DFT results

Crystal  Space group  System  Functional  Remark  Result
Ti$_{5}$Mo intermetallic  P$\bar{1}$  (001) slab, 13.2 Å thick layer  r2SCAN meta-GGA  -  workfunction 4.3 eV
Pd$_{6}$CuGa intermetallic  P4/mmm  -  HLE17  -  electronic density of states near the Fermi level (within about 0.4 eV) 0.738 states/eV per atom
Co$_{3}$Pd$_{3}$Ni intermetallic  R3m  (11$\bar{2}$0) slab, 5.2 Å thick layer  r2SCAN meta-GGA  -  electronic density of states near the Fermi level (within about 0.2 eV) 0.687 states/eV per atom; spin polarization near the Fermi level -51.98 %; largest local magnetic moment (spin contribution) 2.171 μB
BiS$_{2}$Sb$_{3}$Se$_{2}$Te$_{2}$  Pm  -  PET-OMat-S+D3(BJ) (machine-learned potential)  -  Voigt–Reuss–Hill shear modulus 17.05 GPa; Hill Young's modulus E$_{H}$ 43.49 GPa; frequency of the highest optical mode at Γ in the computed cell 239.7 1/cm; energy of mixing ΔE$_{mix}$ (reference states: Sb$_{2}$SSeTe and Bi$_{2}$SSeTe, both in space group Pm) 3.831 meV atom⁻¹; VRH Poisson's ratio 0.276
Ag2SiSe3  Cm  -  TASK  -  computed bandgap energy 0.7 eV
VMnCoPt  P-1  -  r2SCAN meta-GGA  doubtful  bulk modulus B$_{0}$ 162 GPa
titanium niobium carbide (TiNb$_{3}$C$_{3}$)  R3m  neutral N in an interstitial position, relative to the pure elements, supercell of 28 atoms  PET-OMat-S (machine-learned potential)  -  ΔE$_{f}$ -2.4 eV
titanium aluminum carbide (Ti$_{6}$Al$_{2}$C)  Fm$\bar{3}$m  (111) slab, 9.4 Å thick layer  DFT-LDA  -  electronic density of states near the Fermi level (within about 0.2 eV) 1.408 states/eV per atom; spin polarization near the Fermi level 13.03 %; largest local magnetic moment (spin contribution) 0.547 μB
Pb$_{7}$S$_{5}$SeTe  Cm  neutral Cu in an interstitial position, relative to the pure elements, supercell of 42 atoms  AM05  doubtful: it includes the strain energy of another functional's geometry  ΔE$_{f}$ 1.2 eV
Mg2ZnBN3  P63/mmc  neutral B vacancy, 42-atom cell  DD-r2SCANH  doubtful  computed largest spacing between adjacent energy levels near the Fermi level 1.968 eV
ZrNi$_{4}$In intermetallic  F$\bar{4}$3m  Al substitutional on In, 1/4 substitution  DFT (PBEsol)  -  electronic density of states near the Fermi level (within about 0.4 eV) 0.824 states/eV per atom
CNb$_{2}$Se$_{2}$  P$\bar{3}$m1  neutral Nb interstitial, supercell of 35 atoms  TASK  -  electronic density of states near the Fermi level (within about 0.4 eV) 0.393 states/eV per atom